Relaxed structures from a DFT study of H2 adsorbed on Ir(111) precovered with 7.8 Cl per nm²

They can include metastable forms and reference structures, such as a clean host or a free molecule. Learned potentials proposed many of the starting structures, and made any amorphous part.

A slab (Cl8H2Ir96), relaxed in rev-vdW-DF2 with the first 64 atoms held:
106
Lattice="10.9144 0 0 -5.4572 9.4522 0 0 0 30" pbc="T T F"
Ir 1.364 0.788 6
Ir 4.093 0.788 6
Ir 6.822 0.788 6
Ir 9.55 0.788 6
Ir 0 3.151 6
Ir 2.729 3.151 6
Ir 5.457 3.151 6
Ir 8.186 3.151 6
Ir -1.364 5.514 6
Ir 1.364 5.514 6
Ir 4.093 5.514 6
Ir 6.822 5.514 6
Ir -2.729 7.877 6
Ir 0 7.877 6
Ir 2.729 7.877 6
Ir 5.457 7.877 6
Ir 0 0 8.228
Ir 2.729 0 8.228
Ir 5.457 0 8.228
Ir 8.186 0 8.228
Ir -1.364 2.363 8.228
Ir 1.364 2.363 8.228
Ir 4.093 2.363 8.228
Ir 6.822 2.363 8.228
Ir -2.729 4.726 8.228
Ir 0 4.726 8.228
Ir 2.729 4.726 8.228
Ir 5.457 4.726 8.228
Ir -4.093 7.089 8.228
Ir -1.364 7.089 8.228
Ir 1.364 7.089 8.228
Ir 4.093 7.089 8.228
Ir 0 1.575 10.456
Ir 2.729 1.575 10.456
Ir 5.457 1.575 10.456
Ir 8.186 1.575 10.456
Ir -1.364 3.938 10.456
Ir 1.364 3.938 10.456
Ir 4.093 3.938 10.456
Ir 6.822 3.938 10.456
Ir -2.729 6.301 10.456
Ir 0 6.301 10.456
Ir 2.729 6.301 10.456
Ir 5.457 6.301 10.456
Ir -4.093 8.665 10.456
Ir -1.364 8.665 10.456
Ir 1.364 8.665 10.456
Ir 4.093 8.665 10.456
Ir 1.364 0.788 12.684
Ir 4.093 0.788 12.684
Ir 6.822 0.788 12.684
Ir 9.55 0.788 12.684
Ir 0 3.151 12.684
Ir 2.729 3.151 12.684
Ir 5.457 3.151 12.684
Ir 8.186 3.151 12.684
Ir -1.364 5.514 12.684
Ir 1.364 5.514 12.684
Ir 4.093 5.514 12.684
Ir 6.822 5.514 12.684
Ir -2.729 7.877 12.684
Ir 0 7.877 12.684
Ir 2.729 7.877 12.684
Ir 5.457 7.877 12.684
Ir 8.189 0.002 14.919
Ir 1.381 2.353 14.904
Ir 4.096 2.376 14.897
Ir 9.542 2.35 14.899
Ir -2.707 4.714 14.901
Ir 0.007 4.74 14.899
Ir 5.451 4.719 14.901
Ir -4.089 7.098 14.901
Ir 1.364 7.085 14.919
Ir 4.103 7.083 14.89
Ir -2.738 9.444 14.897
Ir 0.009 9.447 14.88
Ir 10.903 0.009 14.956
Ir 6.815 2.361 14.956
Ir 2.715 4.732 14.956
Ir -1.366 7.096 14.956
Ir 2.709 1.587 17.047
Ir -1.372 3.943 17.047
Ir 5.45 6.306 17.024
Ir -0.003 1.555 17.078
Ir 5.462 1.601 17.068
Ir 6.829 3.924 17.079
Ir 1.381 3.952 17.078
Ir -2.712 6.303 17.079
Ir 2.738 6.309 17.095
Ir -1.384 8.648 17.068
Ir 1.33 8.685 17.124
Ir 4.092 8.653 17.095
Ir 8.182 1.584 17.159
Ir 4.087 3.949 17.161
Ir -0.009 6.301 17.159
Ir -4.105 8.665 17.161
H 1.041 8.314 18.773
H 1.507 9.119 18.773
Cl 4.126 0.768 18.971
Cl 0.058 3.118 18.982
Cl 7.027 5.395 19.024
Cl 3.662 7.339 19.121
Cl 8.076 1.629 19.495
Cl 3.967 3.961 19.477
Cl -0.1 6.371 19.495
Cl -4.176 8.761 19.477

A slab (Cl8H2Ir96), relaxed in rev-vdW-DF2 with the first 64 atoms held:
106
Lattice="10.9144 0 0 -5.4572 9.4522 0 0 0 30" pbc="T T F"
Ir 1.364 0.788 6
Ir 4.093 0.788 6
Ir 6.822 0.788 6
Ir 9.55 0.788 6
Ir 0 3.151 6
Ir 2.729 3.151 6
Ir 5.457 3.151 6
Ir 8.186 3.151 6
Ir -1.364 5.514 6
Ir 1.364 5.514 6
Ir 4.093 5.514 6
Ir 6.822 5.514 6
Ir -2.729 7.877 6
Ir 0 7.877 6
Ir 2.729 7.877 6
Ir 5.457 7.877 6
Ir 0 0 8.228
Ir 2.729 0 8.228
Ir 5.457 0 8.228
Ir 8.186 0 8.228
Ir -1.364 2.363 8.228
Ir 1.364 2.363 8.228
Ir 4.093 2.363 8.228
Ir 6.822 2.363 8.228
Ir -2.729 4.726 8.228
Ir 0 4.726 8.228
Ir 2.729 4.726 8.228
Ir 5.457 4.726 8.228
Ir -4.093 7.089 8.228
Ir -1.364 7.089 8.228
Ir 1.364 7.089 8.228
Ir 4.093 7.089 8.228
Ir 0 1.575 10.456
Ir 2.729 1.575 10.456
Ir 5.457 1.575 10.456
Ir 8.186 1.575 10.456
Ir -1.364 3.938 10.456
Ir 1.364 3.938 10.456
Ir 4.093 3.938 10.456
Ir 6.822 3.938 10.456
Ir -2.729 6.301 10.456
Ir 0 6.301 10.456
Ir 2.729 6.301 10.456
Ir 5.457 6.301 10.456
Ir -4.093 8.665 10.456
Ir -1.364 8.665 10.456
Ir 1.364 8.665 10.456
Ir 4.093 8.665 10.456
Ir 1.364 0.788 12.684
Ir 4.093 0.788 12.684
Ir 6.822 0.788 12.684
Ir 9.55 0.788 12.684
Ir 0 3.151 12.684
Ir 2.729 3.151 12.684
Ir 5.457 3.151 12.684
Ir 8.186 3.151 12.684
Ir -1.364 5.514 12.684
Ir 1.364 5.514 12.684
Ir 4.093 5.514 12.684
Ir 6.822 5.514 12.684
Ir -2.729 7.877 12.684
Ir 0 7.877 12.684
Ir 2.729 7.877 12.684
Ir 5.457 7.877 12.684
Ir 2.736 0.013 14.908
Ir 8.193 0.013 14.908
Ir -1.352 2.353 14.899
Ir 1.358 2.351 14.899
Ir 4.106 2.353 14.899
Ir 6.815 2.351 14.899
Ir -2.721 4.739 14.908
Ir 2.736 4.739 14.908
Ir -1.352 7.079 14.899
Ir 1.358 7.077 14.899
Ir 4.106 7.079 14.899
Ir 6.815 7.077 14.899
Ir 0.004 4.707 14.954
Ir 5.462 4.706 14.953
Ir 0.004 9.433 14.953
Ir 5.462 9.432 14.953
Ir 0.012 1.547 17.146
Ir 2.737 1.548 17.063
Ir 5.469 1.547 17.146
Ir 8.195 1.548 17.063
Ir -1.338 3.935 17.079
Ir 1.356 3.934 17.076
Ir 4.119 3.935 17.079
Ir 6.813 3.934 17.076
Ir -2.72 6.274 17.063
Ir 0.012 6.274 17.146
Ir 2.738 6.274 17.063
Ir 5.469 6.273 17.146
Ir -4.101 8.66 17.076
Ir -1.338 8.661 17.079
Ir 1.356 8.661 17.076
Ir 4.12 8.661 17.079
Cl 2.735 3.178 18.981
Cl 8.191 3.177 18.978
Cl -2.721 7.903 18.98
Cl 2.737 7.905 18.98
Cl 0.007 1.319 19.461
Cl 5.464 1.322 19.46
Cl 0.008 6.05 19.459
Cl 5.465 6.047 19.46
H -0.89 3.469 21.713
H -1.232 3.957 22.171

A slab (Cl8H2Ir96), relaxed in rev-vdW-DF2 with the first 64 atoms held:
106
Lattice="10.9144 0 0 -5.4572 9.4522 0 0 0 30" pbc="T T F"
Ir 1.364 0.788 6
Ir 4.093 0.788 6
Ir 6.822 0.788 6
Ir 9.55 0.788 6
Ir 0 3.151 6
Ir 2.729 3.151 6
Ir 5.457 3.151 6
Ir 8.186 3.151 6
Ir -1.364 5.514 6
Ir 1.364 5.514 6
Ir 4.093 5.514 6
Ir 6.822 5.514 6
Ir -2.729 7.877 6
Ir 0 7.877 6
Ir 2.729 7.877 6
Ir 5.457 7.877 6
Ir 0 0 8.228
Ir 2.729 0 8.228
Ir 5.457 0 8.228
Ir 8.186 0 8.228
Ir -1.364 2.363 8.228
Ir 1.364 2.363 8.228
Ir 4.093 2.363 8.228
Ir 6.822 2.363 8.228
Ir -2.729 4.726 8.228
Ir 0 4.726 8.228
Ir 2.729 4.726 8.228
Ir 5.457 4.726 8.228
Ir -4.093 7.089 8.228
Ir -1.364 7.089 8.228
Ir 1.364 7.089 8.228
Ir 4.093 7.089 8.228
Ir 0 1.575 10.456
Ir 2.729 1.575 10.456
Ir 5.457 1.575 10.456
Ir 8.186 1.575 10.456
Ir -1.364 3.938 10.456
Ir 1.364 3.938 10.456
Ir 4.093 3.938 10.456
Ir 6.822 3.938 10.456
Ir -2.729 6.301 10.456
Ir 0 6.301 10.456
Ir 2.729 6.301 10.456
Ir 5.457 6.301 10.456
Ir -4.093 8.665 10.456
Ir -1.364 8.665 10.456
Ir 1.364 8.665 10.456
Ir 4.093 8.665 10.456
Ir 1.364 0.788 12.684
Ir 4.093 0.788 12.684
Ir 6.822 0.788 12.684
Ir 9.55 0.788 12.684
Ir 0 3.151 12.684
Ir 2.729 3.151 12.684
Ir 5.457 3.151 12.684
Ir 8.186 3.151 12.684
Ir -1.364 5.514 12.684
Ir 1.364 5.514 12.684
Ir 4.093 5.514 12.684
Ir 6.822 5.514 12.684
Ir -2.729 7.877 12.684
Ir 0 7.877 12.684
Ir 2.729 7.877 12.684
Ir 5.457 7.877 12.684
Ir 0.001 0.011 14.901
Ir 1.355 2.357 14.9
Ir 4.113 2.352 14.904
Ir 6.822 2.375 14.9
Ir 0.02 4.715 14.904
Ir 2.73 4.737 14.9
Ir 8.176 4.72 14.9
Ir -4.073 7.078 14.904
Ir -1.364 7.101 14.9
Ir 4.083 7.083 14.901
Ir -0.01 9.446 14.9
Ir 2.748 9.441 14.904
Ir 2.715 0.008 14.955
Ir 9.537 2.371 14.955
Ir 5.444 4.734 14.955
Ir 1.351 7.097 14.955
Ir 2.727 1.557 17.078
Ir 5.444 1.583 17.052
Ir 8.201 1.586 17.078
Ir -1.366 3.92 17.078
Ir 1.351 3.946 17.052
Ir 4.108 3.949 17.078
Ir -2.743 6.31 17.052
Ir 0.015 6.312 17.078
Ir 5.455 6.283 17.078
Ir 1.363 8.646 17.078
Ir -4.078 8.675 17.078
Ir 4.079 8.673 17.053
Ir -0.01 1.582 17.157
Ir 6.811 3.945 17.158
Ir 2.718 6.307 17.157
Ir -1.375 8.67 17.158
Cl 6.853 0.77 18.977
Cl 2.773 3.124 18.981
Cl -1.323 5.49 18.981
Cl 5.495 7.854 18.981
Cl -0.186 1.692 19.471
Cl 6.629 4.051 19.471
Cl 2.534 6.402 19.471
Cl -1.558 8.775 19.471
H 3.091 8.785 21.592
H 3.448 9.445 21.634

A slab (Cl8H2Ir96), relaxed in rev-vdW-DF2 with the first 64 atoms held:
106
Lattice="10.9144 0 0 -5.4572 9.4522 0 0 0 30" pbc="T T F"
Ir 1.364 0.788 6
Ir 4.093 0.788 6
Ir 6.822 0.788 6
Ir 9.55 0.788 6
Ir 0 3.151 6
Ir 2.729 3.151 6
Ir 5.457 3.151 6
Ir 8.186 3.151 6
Ir -1.364 5.514 6
Ir 1.364 5.514 6
Ir 4.093 5.514 6
Ir 6.822 5.514 6
Ir -2.729 7.877 6
Ir 0 7.877 6
Ir 2.729 7.877 6
Ir 5.457 7.877 6
Ir 0 0 8.228
Ir 2.729 0 8.228
Ir 5.457 0 8.228
Ir 8.186 0 8.228
Ir -1.364 2.363 8.228
Ir 1.364 2.363 8.228
Ir 4.093 2.363 8.228
Ir 6.822 2.363 8.228
Ir -2.729 4.726 8.228
Ir 0 4.726 8.228
Ir 2.729 4.726 8.228
Ir 5.457 4.726 8.228
Ir -4.093 7.089 8.228
Ir -1.364 7.089 8.228
Ir 1.364 7.089 8.228
Ir 4.093 7.089 8.228
Ir 0 1.575 10.456
Ir 2.729 1.575 10.456
Ir 5.457 1.575 10.456
Ir 8.186 1.575 10.456
Ir -1.364 3.938 10.456
Ir 1.364 3.938 10.456
Ir 4.093 3.938 10.456
Ir 6.822 3.938 10.456
Ir -2.729 6.301 10.456
Ir 0 6.301 10.456
Ir 2.729 6.301 10.456
Ir 5.457 6.301 10.456
Ir -4.093 8.665 10.456
Ir -1.364 8.665 10.456
Ir 1.364 8.665 10.456
Ir 4.093 8.665 10.456
Ir 1.364 0.788 12.684
Ir 4.093 0.788 12.684
Ir 6.822 0.788 12.684
Ir 9.55 0.788 12.684
Ir 0 3.151 12.684
Ir 2.729 3.151 12.684
Ir 5.457 3.151 12.684
Ir 8.186 3.151 12.684
Ir -1.364 5.514 12.684
Ir 1.364 5.514 12.684
Ir 4.093 5.514 12.684
Ir 6.822 5.514 12.684
Ir -2.729 7.877 12.684
Ir 0 7.877 12.684
Ir 2.729 7.877 12.684
Ir 5.457 7.877 12.684
Ir 5.472 0.002 14.879
Ir 8.197 0.003 14.945
Ir 1.379 2.339 14.902
Ir 9.546 2.34 14.902
Ir 4.102 2.381 14.902
Ir 6.819 2.359 14.947
Ir -2.703 4.71 14.895
Ir 0.003 4.737 14.888
Ir 2.707 4.724 14.901
Ir 5.46 4.729 14.883
Ir -4.093 7.1 14.898
Ir -1.358 7.098 14.949
Ir 4.103 7.098 14.94
Ir -2.73 9.443 14.898
Ir 1.38 7.092 14.95
Ir 5.455 9.45 14.968
Ir -1.372 3.941 17.045
Ir 1.365 3.928 17.045
Ir 5.471 6.318 17.041
Ir 0.008 1.548 17.084
Ir 2.729 1.589 17.052
Ir 5.469 1.603 17.068
Ir 8.172 1.587 17.15
Ir 4.084 3.94 17.093
Ir 6.826 3.92 17.065
Ir -2.698 6.296 17.067
Ir 2.73 6.257 17.096
Ir -1.361 8.648 17.055
Ir -0.008 6.298 17.158
Ir 1.367 8.644 17.154
Ir 4.103 8.646 17.171
Ir -4.065 8.664 17.16
H 1.843 8.621 18.796
H 0.899 8.68 18.779
Cl 4.159 0.966 19.009
Cl 0.057 3.082 18.988
Cl 6.869 5.478 18.987
Cl 3.414 5.023 19.153
Cl 7.91 1.897 19.442
Cl -0.158 6.343 19.485
Cl 3.974 8.442 19.48
Cl -3.853 8.685 19.466

A slab (Cl8H2Ir96), relaxed in rev-vdW-DF2 with the first 64 atoms held:
106
Lattice="10.9144 0 0 -5.4572 9.4522 0 0 0 27.5" pbc="T T F"
Ir 1.364 0.788 6
Ir 4.093 0.788 6
Ir 6.822 0.788 6
Ir 9.55 0.788 6
Ir 0 3.151 6
Ir 2.729 3.151 6
Ir 5.457 3.151 6
Ir 8.186 3.151 6
Ir -1.364 5.514 6
Ir 1.364 5.514 6
Ir 4.093 5.514 6
Ir 6.822 5.514 6
Ir -2.729 7.877 6
Ir 0 7.877 6
Ir 2.729 7.877 6
Ir 5.457 7.877 6
Ir 0 0 8.228
Ir 2.729 0 8.228
Ir 5.457 0 8.228
Ir 8.186 0 8.228
Ir -1.364 2.363 8.228
Ir 1.364 2.363 8.228
Ir 4.093 2.363 8.228
Ir 6.822 2.363 8.228
Ir -2.729 4.726 8.228
Ir 0 4.726 8.228
Ir 2.729 4.726 8.228
Ir 5.457 4.726 8.228
Ir -4.093 7.089 8.228
Ir -1.364 7.089 8.228
Ir 1.364 7.089 8.228
Ir 4.093 7.089 8.228
Ir 0 1.575 10.456
Ir 2.729 1.575 10.456
Ir 5.457 1.575 10.456
Ir 8.186 1.575 10.456
Ir -1.364 3.938 10.456
Ir 1.364 3.938 10.456
Ir 4.093 3.938 10.456
Ir 6.822 3.938 10.456
Ir -2.729 6.301 10.456
Ir 0 6.301 10.456
Ir 2.729 6.301 10.456
Ir 5.457 6.301 10.456
Ir -4.093 8.665 10.456
Ir -1.364 8.665 10.456
Ir 1.364 8.665 10.456
Ir 4.093 8.665 10.456
Ir 1.364 0.788 12.684
Ir 4.093 0.788 12.684
Ir 6.822 0.788 12.684
Ir 9.55 0.788 12.684
Ir 0 3.151 12.684
Ir 2.729 3.151 12.684
Ir 5.457 3.151 12.684
Ir 8.186 3.151 12.684
Ir -1.364 5.514 12.684
Ir 1.364 5.514 12.684
Ir 4.093 5.514 12.684
Ir 6.822 5.514 12.684
Ir -2.729 7.877 12.684
Ir 0 7.877 12.684
Ir 2.729 7.877 12.684
Ir 5.457 7.877 12.684
Ir 8.187 0.008 14.923
Ir 1.382 2.353 14.906
Ir 4.093 2.378 14.897
Ir 9.544 2.353 14.899
Ir -2.707 4.714 14.902
Ir 0.006 4.736 14.899
Ir 5.45 4.719 14.902
Ir -4.09 7.099 14.902
Ir 1.358 7.084 14.923
Ir 4.106 7.081 14.895
Ir -2.742 9.445 14.898
Ir 0.005 9.449 14.873
Ir 10.903 0.008 14.957
Ir 6.813 2.364 14.958
Ir 2.716 4.732 14.957
Ir -1.369 7.096 14.959
Ir 2.713 1.584 17.049
Ir 5.452 6.304 17.027
Ir -0.002 1.553 17.079
Ir 5.47 1.588 17.075
Ir -1.372 3.943 17.05
Ir 6.825 3.921 17.077
Ir 1.383 3.951 17.079
Ir -2.712 6.307 17.077
Ir 2.73 6.312 17.102
Ir -1.368 8.647 17.075
Ir 1.334 8.682 17.056
Ir 4.084 8.658 17.102
Ir 8.173 1.567 17.175
Ir 4.085 3.948 17.162
Ir 0.001 6.316 17.175
Ir -4.105 8.667 17.162
Cl 4.112 0.777 18.961
Cl 0.083 3.103 18.978
Cl 6.986 5.419 19.006
Cl 3.57 7.391 19.115
Cl 8.104 1.733 19.489
Cl 3.962 3.972 19.477
Cl -0.178 6.293 19.489
H 0.914 8.481 19.541
Cl -4.187 8.761 19.476
H 1.298 9.147 19.544

A slab (Cl8Ir96), relaxed in rev-vdW-DF2 with the first 64 atoms held:
104
Lattice="10.9144 0 0 -5.4572 9.4522 0 0 0 30" pbc="T T F"
Ir 1.364 0.788 6
Ir 4.093 0.788 6
Ir 6.822 0.788 6
Ir 9.55 0.788 6
Ir 0 3.151 6
Ir 2.729 3.151 6
Ir 5.457 3.151 6
Ir 8.186 3.151 6
Ir -1.364 5.514 6
Ir 1.364 5.514 6
Ir 4.093 5.514 6
Ir 6.822 5.514 6
Ir -2.729 7.877 6
Ir 0 7.877 6
Ir 2.729 7.877 6
Ir 5.457 7.877 6
Ir 0 0 8.228
Ir 2.729 0 8.228
Ir 5.457 0 8.228
Ir 8.186 0 8.228
Ir -1.364 2.363 8.228
Ir 1.364 2.363 8.228
Ir 4.093 2.363 8.228
Ir 6.822 2.363 8.228
Ir -2.729 4.726 8.228
Ir 0 4.726 8.228
Ir 2.729 4.726 8.228
Ir 5.457 4.726 8.228
Ir -4.093 7.089 8.228
Ir -1.364 7.089 8.228
Ir 1.364 7.089 8.228
Ir 4.093 7.089 8.228
Ir 0 1.575 10.456
Ir 2.729 1.575 10.456
Ir 5.457 1.575 10.456
Ir 8.186 1.575 10.456
Ir -1.364 3.938 10.456
Ir 1.364 3.938 10.456
Ir 4.093 3.938 10.456
Ir 6.822 3.938 10.456
Ir -2.729 6.301 10.456
Ir 0 6.301 10.456
Ir 2.729 6.301 10.456
Ir 5.457 6.301 10.456
Ir -4.093 8.665 10.456
Ir -1.364 8.665 10.456
Ir 1.364 8.665 10.456
Ir 4.093 8.665 10.456
Ir 1.364 0.788 12.684
Ir 4.093 0.788 12.684
Ir 6.822 0.788 12.684
Ir 9.55 0.788 12.684
Ir 0 3.151 12.684
Ir 2.729 3.151 12.684
Ir 5.457 3.151 12.684
Ir 8.186 3.151 12.684
Ir -1.364 5.514 12.684
Ir 1.364 5.514 12.684
Ir 4.093 5.514 12.684
Ir 6.822 5.514 12.684
Ir -2.729 7.877 12.684
Ir 0 7.877 12.684
Ir 2.729 7.877 12.684
Ir 5.457 7.877 12.684
Ir 8.187 0.012 14.9
Ir 1.384 2.352 14.904
Ir 4.094 2.374 14.901
Ir 9.541 2.357 14.9
Ir -2.708 4.714 14.904
Ir 0.001 4.737 14.9
Ir 5.448 4.72 14.9
Ir -4.092 7.101 14.9
Ir 1.354 7.082 14.9
Ir 4.113 7.077 14.904
Ir -2.737 9.446 14.9
Ir 0.02 9.44 14.903
Ir 10.901 0.007 14.955
Ir 6.808 2.371 14.955
Ir 2.716 4.734 14.955
Ir -1.378 7.097 14.954
Ir -0.002 1.556 17.078
Ir 2.715 1.583 17.052
Ir 5.473 1.586 17.078
Ir -1.378 3.946 17.052
Ir 1.38 3.949 17.078
Ir 6.82 3.92 17.078
Ir -2.714 6.312 17.078
Ir 2.727 6.283 17.079
Ir 5.443 6.309 17.052
Ir -1.366 8.646 17.078
Ir 1.351 8.672 17.053
Ir 4.107 8.675 17.079
Ir 8.176 1.581 17.158
Ir 4.083 3.944 17.158
Ir -0.01 6.307 17.158
Ir -4.103 8.67 17.158
Cl 4.134 0.763 18.981
Cl 0.042 3.126 18.981
Cl 6.864 5.489 18.981
Cl 2.769 7.853 18.982
Cl 7.993 1.686 19.471
Cl 3.9 4.05 19.471
Cl -0.194 6.412 19.471
Cl -4.287 8.775 19.471
